Calculations on the initial uptake of bis(cyclopentadienyl)ruthenium after the inhibitor butanethiol (100 Pa; a layer with a one-molecule gap in each cell wherever it stays) on bare (100)-oriented TiN relative to amorphous Si3N4 with surface group densities of 4.3 nm⁻² for NH2 and 4.3 nm⁻² for NH (precursor at 10 Pa) with transition-state theory on r²SCAN+rVV10 (no better than guessing on published processes) (remark: this method missed its lab check on sticking probabilities; first steps on ideal surfaces, not a film's selectivity; one patch of a glass that a learned potential made; the limits are for a further step that takes 1 s or no time; the slab has a lower form; this approach missed its lab check on selectivity; uptake on TiN(100) may be too low) yield a lower limit of log10 of the uptake rate on TiN(100) over that on Si3N4 (150 °C) of -19.0, a lower limit of log10 of the uptake rate on TiN(100) over that on Si3N4 (250 °C) of -16.4, a lower limit of log10 of the uptake rate on TiN(100) over that on Si3N4 (350 °C) of -13.6, a upper limit of log10 of the uptake rate on TiN(100) over that on Si3N4 (150 °C) of -16.3, a upper limit of log10 of the uptake rate on TiN(100) over that on Si3N4 (250 °C) of -13.0 and a upper limit of log10 of the uptake rate on TiN(100) over that on Si3N4 (350 °C) of -10.8.